When Mg4ZnTe5 (magnesium zinc telluride) (R3m) is calculated with AM05, the theoretical band gap is 1.6 eV.